Simulation summary

At the rev-vdW-DF2//r2SCAN+rVV10 level, the reaction Ru(EtCp)(NC4H4) → C11H12NRu* + H* (by C-H scission, on the surface's metal atoms; Ru(EtCp)(NC4H4) = (ethylcyclopentadienyl)(pyrrolyl)ruthenium) at a full inhibitor layer of aniline (bound by aniline → C6H6N* + ½ H2; 4.5 per nm²), less one molecule per cell, on bare TiN(100) (1.78 nm² cell) (remark: not checked against measurements; other bonds change too) shows an E(adsorbed products) − E(separated reactants) of 0.36 eV.